DFT results

| compound | space group | case | method | result |
|---|---|---|---|---|
| ordered TiSi0.5Ge0.5 | #47 | pressure: 5 GPa | optB88-vdW | volume 15.0 Å³/atom |
| Ni4PdPtCo2 | #47 | - | PBEsol | density of states within about 0.2 eV of the Fermi level 1.448 states/eV per atom; spin polarisation near the Fermi level -76.02 %; largest spin moment on one atom 1.785 μB |